DFT results

Calculations on an In atom (neighbours O at 2.17, 2.17, 2.20, 2.22, 2.29 and 2.31 Å; nearest metal Zn at 3.04 Å; 4.66 Å from the defect) at an O vacancy (charge +1; the missing O was bonded to 1 Ga and 2 Zn; nearest metals Ga at 1.6 Å, Zn at 1.9 Å, Ga at 3.0 Å, Zn at 3.2 Å and Ga at 3.7 Å) in low-density a-InGaZnO4 model with ρ = 5.53 g·cm⁻³ with r2SCAN (remark: a learned potential made the glass; this form is never the stable one in HSE06) yield a s-orbital spin population in the atom's PAW sphere of 0.001 electrons, a p spin population ρ_p inside the atom's PAW sphere of 0.000 electrons and a l = 2 spin population in the atom's PAW augmentation sphere of 0.000 electrons.

With LAK on r²SCAN geometries, we obtain for an O atom (bonded to 1 Ga and 3 Zn; 3.87 Å from the defect) at interstitial H (charge -1; as a hydroxyl; nearest metals Zn at 2.4 Å, Zn at 2.4 Å, Zn at 2.4 Å, Ga at 2.9 Å and Zn at 2.9 Å) in amorphous Ga-Zn oxide (Ga:Zn = 1:5) (remark: such values missed their lab check; a learned potential made the glass; metals trap two of the electrons, and in HSE06 such forms are almost never as stable as charge +1) a ¹⁷O NMR quadrupolar coupling parameter C_Q of 1.99 MHz.

Calculations on Ru migration by the vacancy mechanism in Au (space group Fm-3m) (path: the lowest for long-range travel, on Au's site, paired with a vacancy of Au) with r2SCAN (remark: a rival form or path lies close; the same calculation in PBEsol missed its lab check) yield a ΔV_m (> 0 if the migration barrier rises under compression) of 4.1 Å^3, a strain derivative of the migration barrier for biaxial strain in the (111) plane (tensile positive), minimum over orientations of -23 meV/%, a dE_m/dε for in-plane biaxial strain, (111) plane (ε > 0 in tension, max. over orientations) of -19 meV/%, a lower limit over orientations of the slope of hopping barrier versus tensile strain, uniaxial loading along [100] of -62 meV/% and a maximum strain derivative of the migration barrier over orientations, uniaxial stress along [100] (tensile strain positive) of 27 meV/%.

With HSE06 on r²SCAN geometries, we obtain for an O atom (bonded to 3 In and 1 Zn; 3.47 Å from the defect) at an O vacancy (charge +2; the missing O was bonded to 3 In and 1 Zn; nearest metals Zn at 2.1 Å, In at 2.2 Å, In at 2.5 Å, In at 2.7 Å and Zn at 3.4 Å) in amorphous indium-zinc oxide (1:1 In:Zn) (remark: such values missed their lab check; a learned potential made the glass) a ¹⁷O NMR quadrupolar coupling parameter C_Q of 2.27 MHz.

Calculations on the gas-phase ligand exchange Ru(EtCp)2 + AlH3 → RuH(EtCp) + AlH2(EtCp) with transition-state theory with Eckart tunneling on PBE0-D3(BJ)//ωB97X-D3(BJ) (remark: not checked against measurements; in ωB97M-V at 300 °C it's limited by the products' separation, so only an upper bound) yield a log₁₀ of the second-order rate constant (cm³ molecule⁻¹ s⁻¹) in the infinite-pressure limit at 100 °C of -43.8, a log₁₀ of the second-order rate constant (cm³ molecule⁻¹ s⁻¹) in the infinite-pressure limit at 200 °C of -35.7, a log₁₀ of the second-order rate constant (cm³ molecule⁻¹ s⁻¹) in the infinite-pressure limit at 300 °C of -30.4 and a log₁₀ of the second-order rate constant (cm³ molecule⁻¹ s⁻¹) in the infinite-pressure limit at 400 °C of -26.6.

With ωB97M-V/SMD//B3LYP-D4, we obtain for the aqueous cleavage of the Ge-H bond of GeH(GeH3)2-H (a cluster model of germanium) by OH⁻ with N(CH3)4⁺ (1 M pre-complexed etchant, +3 explicit H2O, direct reaction, no adduct formed) (remark: this method missed its lab check; no saddle was found, so a constrained structure stands in for it) a free energy of TS1 (forming Ge-O, breaking Ge-H) relative to isolated reactants at 25 °C of 109.5 kJ/mol.

With r2SCAN, we obtain for the H-Mg pair (H(i)–Mg(Ga)) in β-Ga2O3 (space group C2/m) (charge 0, at a 6-fold site of Ga, C1 symmetry, local vibrational mode: the highest of 2, mainly a stretch of O-H) (remark: rough, as the stretch pulls hard on its neighbours) a H→D isotope shift of the defect's harmonic vibrational frequency of -941.9 1/cm, a harmonic H/D frequency ratio with the defect's H replaced by D of 1.374 and a ¹⁶O → ¹⁸O isotope shift of the harmonic frequency for an O atom 0.98 Å from the defect H atom of -11.1 1/cm.

Calculations on a Si atom (in Cl3H2HfO3Si; bonded to O and 3 Cl) of the adsorbed product of the step Hf-O-H* + SiCl4 → Hf-O-SiCl3* + HCl (earlier: HfCl4 binds at O-H and loses Cl as HCl, then H2O replaces the grafted group's Cl with OH, releasing HCl (three times)) on α-cristobalite SiO2(101) surface with 4.9 single silanol groups per nm² (surface concentration Γ = 0.61 nm⁻²) with r²SCAN+rVV10 (remark: the product may have lower forms) yield a Si-O bond distance of 1.60 Å, a d_min(Si–Cl) of 2.03 Å, a largest bond length d(Si–Cl) of 2.04 Å and a height above the topmost non-hydrogen atom of the adsorbate-free surface of 2.5 Å.

With LDA, we obtain for t-phase Hf0.5Zr0.5O2 (P42/nmc) with 6.25% Cr (cation-site basis) and 1.56% compensating O vacancies (O-site basis) (cell and ions relaxed to zero stress, single Hf15Zr15Cr2O63 SQS cell) (remark: the same calculation in r2SCAN+rVV10 missed its lab check; the tetragonal cell is distorted, and is tetragonal only on average) a direction-averaged clamped-strain static permittivity of 35.2, a lowest eigenvalue of the clamped static dielectric tensor of 20.8, an intermediate principal static dielectric constant at constant strain of 41.4 and a maximum principal value of the clamped static dielectric tensor (constant strain) of 43.2.

With HSE06-D3(BJ)//r²SCAN+rVV10 with a CCSD(T) cluster correction, we obtain for the reaction Ge2H6(g) → Ge2H5* + H* (dissociative adsorption) at two bonded surface atoms (bare Si and bare Si) on hydrogen-passivated silicon (110) surface outside the reaction site (in-plane supercell area 1.25 nm²) (remark: r2SCAN+rVV10 missed its lab check on barriers) an activation energy with respect to the adsorbed reactant of 0.58 eV, an E_TS relative to separated reactants of 0.05 eV and an E_a,overall (largest energy increase from any state to a later one) of 0.58 eV.

Calculations on the reaction La(CO)* + CO(g) → La(CO)2* at a top La atom (originally bonded to 8 Cl) on LaCl3 (10-10) surface (1.96 nm² slab cell) with ωB97M-V//r²SCAN+rVV10 (remark: not checked against measurements; a state may be metastable) yield a reaction energy ΔE for taking up the ligand of -0.02 eV.

With PBEsol, we obtain for the band of the symmetric C-H stretch of CH3 bonded to N (6 modes per cell) at the reacting site after the step O-H* + Hf(NMe2)4 → O-Hf(NMe2)3* + HNMe2 on Ge(100)-2×1 saturated with one OH and one H per dimer (OH groups aligned on one side of the row) (1.3 nm² per periodic cell) (remark: the product may have lower forms) an intensity-weighted centroid of the harmonic frequencies of 2864 1/cm.

Calculations on an O atom (neighbours Zn at 1.99 Å (which has 3 O), In at 2.16 Å (5 O), Zn at 2.16 Å (4 O), In at 2.39 Å (6 O); 2.31 Å from the defect) at an O vacancy holding two H (charge +1; as two H on metals; the missing O was bonded to 2 In and 2 Zn; nearest metals Zn at 2.0 Å, In at 2.0 Å, Zn at 2.2 Å, In at 2.9 Å and Ga at 3.0 Å) in In-Ga-Zn oxide (amorphous, 1:1:4 metal atomic ratio) with HSE06 on r²SCAN geometries (remark: a learned potential made the glass; the structure isn't a minimum in HSE06; this form is never the stable one in HSE06) yield a s-orbital spin population in the atom's PAW sphere of 0.008 electrons and a p spin population ρ_p inside the atom's PAW sphere of 0.171 electrons.

With PBEsol, we obtain for interstitial F at the coincidence interface of tetragonal MoSi2(110) with Ti(0001) (solute coverage 1 atom per 0.71 nm², 4:9 coincidence cell, 0.1° rotation, Ti strained 2.8% and 2.5%) (remark: not checked against measurements; an idealized interface, with no sites tried inside the Ti) a minimum segregation energy over all sites, referenced to an interstitial site in bulk MoSi2 (negative = attractive) of -6.02 eV.

With PBEsol, we obtain for the Mg-containing symmetric tilt CSL boundary Σ13 (320)[001] in fcc-Cu (areal solute density 1.45 atoms/nm²) (remark: the same calculation in r2SCAN missed its lab check) an E_seg at the most stable site (reference: most stable site in bulk Cu, negative = bound) of -0.75 eV.

Calculations on B substituting for Ge in zinc-blende GeSi (space group F-43m) (ordered approximant, net defect charge -1 e) with PBEsol yield an isotropic on-site force constant of B of 12.5 eV/Å².

With r2SCAN, we obtain for the 28 Zn atoms in In-Ga-Zn oxide (amorphous, 2:1:2 metal atomic ratio) (defect-free quenched configuration #4) (remark: such values missed their lab check; a learned potential made the glass) a mean absolute ⁶⁷Zn NQCC (C_Q) over all Zn nuclei of 21.3 MHz, an average absolute nuclear quadrupole coupling constant (C_Q) of ⁶⁷Zn for the 22 sites with 4-fold oxygen coordination of 21.6 MHz and an average absolute nuclear quadrupole coupling constant (C_Q) of ⁶⁷Zn for the 5 sites with 5-fold oxygen coordination of 18.9 MHz.

With PBEsol, we obtain for P42/nmc tetragonal ZrO2:(Sc,Cl), Sc on 3.12% of cation sites, Cl on 1.56% of anion sites (cell and ions relaxed to zero stress, single Zr31ScO63Cl SQS cell) (remark: not checked against measurements) an ε_∞ (mean) of 5.54.

With r2SCAN, we obtain for an In atom (bonded to 5 O; 3.83 Å from the defect) at interstitial H (charge +1; as a hydroxyl; nearest metals Zn at 2.5 Å, In at 2.5 Å, Zn at 2.7 Å, In at 2.8 Å and Ga at 3.5 Å) in In-Ga-Zn oxide (amorphous, 3:1:2 metal atomic ratio) (remark: not checked against measurements; a learned potential made the glass; includes a lasting rearrangement of the glass; without the cell's charged background, about 0.2 eV higher per unit of positive charge; with the core hole its sign may differ) an In 1s binding energy shift without final-state effects, relative to the In average in the defect-free film of -0.20 eV and a ΔE_B(In 1s, initial state) with respect to the same site in the defect-free cell of 0.24 eV.

Calculations on Pca2₁ ZrO2 with Ga on 3.12% and Nb on 3.12% of the cation sites (zero stress, single Zr30GaNbO64 SQS, single domain, axis 1 ∥ long axis, axis 3 ∥ P (fluorite reference)) with LDA (remark: not checked against measurements) yield a piezoelectric constant e33 of -1.88 C m⁻², a piezoelectric constant e31 of -1.56 C m⁻², a piezoelectric constant e32 of -1.89 C m⁻², a piezoelectric constant e15 of -0.23 C m⁻² and a piezoelectric constant e24 of 0.84 C m⁻².

With HSE06, we obtain for N interstitial in a monoclinic ZrO2(010) stack sandwiched between TiN(001) electrodes, with 5.5 more O atoms per nm² (0.7 Å from the outermost electrode layer at interface 1, areal density 9.2×10¹³ cm⁻²) (remark: one site in one model; includes a wider rearrangement of the stack; not checked against measurements) an E_f at the electrode's E_F (N2 molecule reference) of 1.08 eV.

Calculations on an O atom (bonded to 2 Si at 1.62 Å with an angle of 132°; 3.2 Å from the defect's centre; 4.8 Å into the amorphous SiO2 from the interface) at interstitial H (charge -1; 3.8 Å into the amorphous SiO2 from the interface) in a stack of SiO2/Si(001) stack (structure 2) with PBEsol ΔSCF on HSE06 geometries (remark: atoms' shifts narrowly missed their lab check; one small model of the interface) yield an E_B(O 1s, with defect) − E_B(O 1s, same atom without defect) of -0.47 eV, an O 1s core-level shift in the initial-state approximation, with respect to the same atom in the absence of the defect of -0.47 eV and an O 1s ΔBE, final-state part (with defect minus without, same atom) of 0.00 eV.

With r²SCAN+rVV10, we obtain for polar o-Hf0.5Zr0.5O2 with 6.25% of the cations replaced by Y and 1.56% of the O sites left vacant as compensation ((111) layer strained biaxially by -1%, random alloy modelled by a single Hf15Zr15Y2O63 SQS, no domain walls, long axis as 1 and polarization direction as 3, fluorite taken as the nonpolar reference) a clamped-ion e33 of 0.60 C m⁻², an internal-strain part of the piezoelectric stress constant e33 of -2.13 C m⁻² and an elastic constant C33 without internal-strain relaxation of 440 GPa.

With transition-state theory on optB88-vdW//r²SCAN+rVV10, we obtain for the reaction O-H* + SiMe3(OMe) → O-SiMe3* + MeOH (SiMe3(OMe) = methoxytrimethylsilane) on amorphous Al2O3 with 7.2 OH per nm² (1.11 nm² cell, gas at 10 Pa) (remark: not checked against measurements; one patch of a glass that a learned potential made; the slab has a lower form) an Arrhenius activation energy for desorption of the gaseous product at 250 °C of 0.68 eV and a lg(k_des/s⁻¹) for gaseous product desorption, T = 250 °C of 11.5.

With HSE06//r²SCAN+rVV10, we obtain for the removal of one surface atom as ZnCl2(g) on Cl-exchanged hydroxylated wurtzite ZnO(0001) (initially 5.6 bridging OH per nm², 5.5 OH per nm² converted to Cl) (1.08 nm² slab cell) (remark: not checked against measurements; an upper bound; the polar slab has an unscreened field) a minimum removal energy over the sites sampled, any ligands coming from the surface of 2.86 eV.

Calculations on the gas-phase ion-pair formation e⁻ + HfCl2(NMe2) → HfCl(NMe2)⁺ + Cl⁻ + e⁻ with ωB97M-V//ωB97X-D3(BJ) (remark: not checked against measurements) yield a thermochemical threshold at 0 K of 8.22 eV.

With PBEsol on r²SCAN geometries, we obtain for a neutral Al monovacancy in ScAl3 (space group Pm-3m) (chemical-potential range limited by precipitation of the pure elements or by vacancies forming spontaneously, without other compounds as competing phases) (remark: not checked against measurements) a defect formation energy (Al-rich) of 1.57 eV and a defect formation energy (Sc-rich) of 0.94 eV.

Calculations on Fe on Ti's site in rock-salt TiN (space group Fm-3m) with RPBE (remark: not checked against measurements) yield a triply degenerate eigenvalue of the elastic dipole tensor (> 0 for dilatation of the crystal) of -0.3 eV.

With r²SCAN + a Boltzmann size-effect model, we obtain for AlB2-type VB2 (space group P6/mmm) ((0001) top surface, current along [11-20], single crystal with fully diffuse surfaces) (remark: not checked against measurements; its bulk resistivity comes from a calculation that missed its lab check) a resistivity at 295 K for a film thickness of 5 nm of 19.1 micro-ohm cm, a resistivity at 295 K for a film thickness of 10 nm of 14.0 micro-ohm cm and a resistivity at 295 K for a film thickness of 20 nm of 11.3 micro-ohm cm.

With PW6B95-D3(BJ)//ωB97X-D3(BJ), we obtain for the gas-phase reaction Al(CH3)3 + cyclo[OSiH2OSiH2OSiH2] → Al(OSiH2OSiH2OSiH2CH3)(CH3)2 (second reactant: a molecular model of a siloxane ring of three Si; surface modeled: silica) (remark: not checked against measurements) an activation enthalpy at 298 K relative to the separated reactants on the singlet surface of 17.4 kJ/mol.

Calculations on CH3CCH adsorbed on Ni-terminated δ-Ni2Si(100) (axes b < a < c) with rev-vdW-DF2 (remark: this method missed its lab check) yield an adsorption energy (negative values indicate binding) of -1.98 eV and a formation energy ΔE_f with respect to gaseous CH4 and H2 of 2.85 eV.

With LAK on r²SCAN geometries, we obtain for the R3m phase of InGaZnO4 with zirconium impurities occupying 6.25% of the gallium lattice sites (7.7×10²⁰ per cm³) (layered Ga/Zn ordering, periodically repeated neutral impurities, r2SCAN lattice of the pure host crystal, spin-orbit coupling not included) (remark: the same calculation in HSE06 missed its lab check) a calculated energy gap change of the dopant-free host with an equal number of excess electrons in a homogeneous neutralizing background of 0.010 eV, an absorption-edge upshift ΔE (undoped host + jellium, same electron concentration n) of 0.990 eV, a m*_e,opt of the undoped host at matched carrier density with jellium compensation of 0.393 m₀ and an unscreened Drude plasma energy with the dopants replaced by jellium at the same free-electron density of 1.64 eV.